According to PBE+D3(BJ), Bi$_{7}$AsSe$_{4}$ (space group P3m1) (+3% shear, axes [1-100] and [0001]) (remark: doubtful) has a strain energy of 0.950 meV per atom.
According to PET-OMat-S (machine-learned potential), MnFeCo2Pt2Ni2 (space group P4/mmm) (-1.2% biaxial strain in the (001) plane) has a strain energy of 2.579 meV per atom and an average in-plane stress (σ$_{xx}$ + σ$_{yy}$)/2 (tensile > 0) of -2.936 GPa.
At the DFT-PBEsol level, ordered In$_{0.4}$Ga$_{0.6}$Sb (space group I-4m2) ((001) biaxial strain, ε = +2.4%) (remark: doubtful) shows a strain energy of 6.561 meV per atom.
According to SevenNet-0 (machine-learned potential), Ba$_{3}$Ti$_{2}$SnO$_{9}$ (space group Pmm2) (uniaxial strain ε = +1.6% along [100]) has a strain energy of 2.116 meV per atom and a uniaxial stress (tension positive) of 3.004 GPa.